DFT results

Q: What does r2SCAN+rVV10 give for a surface Si atom (bonded to 3 Si, and to Si of the adsorbate; level with the adsorbate-free surface's top heavy atom) beside the adsorbed product of the step Si-H* + SiHCl3 → Si-SiHCl2* + HCl on Si(100)-(2×1), with one H on each dimer atom (coverage 0.85 per nm²) (remark: the product may have lower forms)?
A: The shortest Si–Si bond is 2.36 Å, the longest Si–Si bond length is 2.41 Å and the bond length from surface Si to adsorbate Si is 2.34 Å.